HCl-adsorbed bixbyite In₂O₃(111) (5.1 HCl/nm², initially bare), reaction HCl(g) → HCl(surface, split or whole), surface unit cell of 1.78 nm²
functional: RPA@PBEsol//r2SCAN+rVV10
remark: not checked against measurements; a rebuilt layer, which a real surface needn't reach
mean reaction energy (from zero up to this coverage): -1.54 eV

alpha-quartz SiO₂, F-H pair (F_O–Hᵢ), charge +1, spin 1/2, about C1 symmetry, nucleus: F with 2 Si at 1.73 to 1.79 Å, part of the defect, 3.77 Å from the atom with the most spin
functional: HSE06
remark: this charge is never the stable one; in a test radical the isotropic part was over 25% off the all-electron value
isotropic ¹⁹F hyperfine coupling a: 3.13 MHz
axial ¹⁹F hyperfine coupling b (A∥ = a + 2b): 1.40 MHz

Al(CH₂CHCH₂)–N(CH₃)₂ bond cleavage in adsorbed Al(CH₂CHCH₂)(N(CH₃)₂), leaving Al(CH₂CHCH₂)* and N(CH₃)₂*, on the Al/Ni-terminated (110) surface of NiAl
functional: harmonic transition-state theory on r2SCAN+rVV10//rev-vdW-DF2
remark: the same calculation in rev-vdW-DF2 missed its lab check on barriers; the saddle has no imaginary mode on a rigid slab
log10 of the forward rate constant in s⁻¹ (200 °C): 2.7
log10 of the forward rate constant in s⁻¹ (300 °C): 4.7
log10 of the forward rate constant in s⁻¹ (400 °C): 6.0
log10 of the backward rate constant in s⁻¹ (300 °C, per site at unit coverages): 11.2

monoclinic HfO₂ (space group P2₁/c), As dopant on a Hf site, charge 0, spin 1/2, about C1 symmetry, nucleus: O with 3 Hf at 2.13 to 2.23 Å and 1 As at 2.28 Å, 2.28 Å from the atom with the most spin
functional: HSE06
remark: this charge is never the stable one
principal ¹⁷O hyperfine value (smallest in size): -21.3 MHz
principal ¹⁷O hyperfine value (middle in size): -21.5 MHz
principal ¹⁷O hyperfine value (largest in size): -83.3 MHz
core-polarization part of the isotropic ¹⁷O hyperfine coupling: 17.1 MHz